{"compound": "4H-carborundum", "system": "Ir substitutional on Si (Ir_Si), 4H polytype, charge -1, spin 1, on the hexagonal site of Si, about Cs symmetry, nucleus: C with 3 Si at 1.84 Å and 1 Ir at 2.08 Å, 2.08 Å from the atom with the most spin", "method": "PBEsol on HSE06 geometries", "remark": "the ground state is unsure", "carbon-13 contact hyperfine coupling [MHz]": 11.0, "dipolar ¹³C hyperfine coupling constant T (A∥ = a_iso + 2T) [MHz]": 5.08, "Voronoi spin population of the atom [electrons]": 0.151}